DFT results

r2SCAN predicts that tetragonal copper nickel vanadium sulfide (CuNi2VS4) in #111 (remark: doubtful: the average over energy may be far from the value at the Fermi level itself, and can even change the other way) has an electronic DOS in a window of about ±0.2 eV centered on the Fermi energy of 0.550 states/eV per atom. M06-HF predicts that PF3 in Ama2 (at 8 GPa) has a calculated band gap E_g of 13.80 eV. HSE12s gives tetragonal strontium calcium sulfide (SrCaS4) in #125 a strong-absorption onset (α = 10 μm⁻¹) of 3.748 eV, a reflectivity R(λ = 589 nm) of 16.98 %, a refractive index at a wavelength of 589 nm of 2.402, a 589 nm extinction coefficient of 0.000, a refractive index at a wavelength of 193 nm of 2.130 and a 193 nm extinction coefficient of 1.772. r²SCAN-L predicts that Ni3Te4 in C2/m (remark: doubtful: it includes the strain energy of another functional's geometry) has an E_form of -0.19 eV per atom.